DFT results

- a free-standing (110) film of 2 cation layers cut from tetragonal (P42/nmc) ZrO2, indexed on a 3.6 × 3.6 × 5.2 Å cell, bare, held to its symmetry: one-shot HSE06 on r2SCAN+rVV10 orbitals and geometries (remark: not checked against measurements; keeps its phase only while its symmetry is held) surface energy γ (mean of both faces) 2.62 J/m2, relative energy ΔE referenced to monoclinic P21/c bulk 2258.1 meV per cation
- a free-standing (110) film of 8 cation layers cut from polar orthorhombic (Pca21) HfO2, polar axis c, at +1.5% biaxial strain, bare: HSE06 on r2SCAN+rVV10 geometries (remark: not checked against measurements) surface energy γ (mean of both faces, relative to the equally strained crystal) 1.59 J/m2, formation energy from unstrained monoclinic (P21/c) bulk 555.1 meV per cation, ΔE_bulk of the parent crystal at the same strain vs. the strain-free m-phase (P21/c) 89.6 meV per cation, magnitude of the vacuum-level step across the film 0.00 eV